formula  symmetry  case  method  remark  result  experimental value
K$_{2}$Li$_{4}$BiSb  Pmm2  -0.75% uniaxial deformation along [001]  HSE06 hybrid DFT  -  volume per atom 28.2 Å³/atom  -
ZnO  I4/m  -  DD-RSH-CAM  -  computed band gap 4.27 eV  ZnO (phase not stated): band gap = 3.37 eV (direct, bulk, approximate)
SrMg7O8  P3m1  -  BEEF-vdW  -  formation energy from the elements -2.69 eV atom⁻¹  -
LaOsGe$_{3}$  I4mm  -  rev-vdW-DF2  -  computed band gap 0.00 eV  -
In$_{4}$Sb$_{3}$P  Cm  -  GGA-PBEsol  without LO-TO splitting  highest phonon wavenumber at q = 0 (without LO–TO splitting) 282 cm⁻¹  -
Ir$_{3}$Zn  P4/mmm  -  GGA-PBEsol  -  N(E) within ~0.2 eV of E$_{F}$ 0.670 states/eV per atom; mean magnitude of the group velocity on the Fermi surface 5.226 10⁵ m/s; Hill shear modulus 140.3 GPa; E$_{Hill}$ 361.3 GPa; elastic tensor component C$_{11}$ 565.8 GPa; elastic tensor component C$_{12}$ 129.9 GPa  -
Sr$_{2}$CaPbTe$_{4}$  P2/m  -  r2SCAN meta-GGA  -  formation energy from the elements -1.62 eV atom⁻¹  -
Pb4SeTe3  P4/mmm  -  HSE06 hybrid DFT  without LO-TO splitting  highest phonon wavenumber at q = 0 (without LO–TO splitting) 115 cm⁻¹  -
In$_{3}$Ga$_{2}$AlP$_{6}$  P-4m2  -  GGA-PBEsol  -  B$_{0}$ 75 GPa  -
Mg$_{2}$Ta$_{2}$Ti  I4/mmm  -  MACE-MPA-0 (machine-learned potential)  -  volume per atom 18.9 Å³/atom  -
KLaGeF6  P3  -  GGA-PBEsol  -  volume per atom 15.3 Å³/atom  -
FrInO$_{2}$  I-42d  -1% uniaxial deformation along [100]  r2SCAN meta-GGA  -  strain energy 0.425 meV/atom; σ (uniaxial, tension positive) -0.612 GPa  -